DFT results

At the PBEsol ΔSCF on r2SCAN geometries level, Ge on Zn's site in zinc-blende ZnSe (space group F-43m) (charge +2, atom: Se with 1 Ge at 2.41 Å and 3 Zn at 2.57 Å, 2.4 Å from the defect) (remark: such values missed their lab check, which had only other elements) shows a Se 3d binding energy shift with respect to the pristine bulk of 1.20 eV.

According to r2SCAN + T-matrix and Boltzmann transport, the Au_Zn defect in wurtzite zinc(II) oxide (space group P6₃mc, No. 186) (off-centre Au configuration, q = +1, n_def = 1 × 10^20 cm^-3, phonon–electron scattering omitted) (remark: this method missed its lab check on dopants that give free carriers; the defect's scattering is probably a little low; sensitive to a small gap between the defect's levels) has a mean phonon-defect scattering rate at 1.5 THz (force-constant perturbation only) of 2.2 ns⁻¹, a mean phonon-defect scattering rate at 2 THz (force-constant perturbation only) of 9.8 ns⁻¹, a mean phonon-defect scattering rate at 3 THz (force-constant perturbation only) of 45 ns⁻¹ and a mean phonon-defect scattering rate at 4 THz (force-constant perturbation only) of 49 ns⁻¹.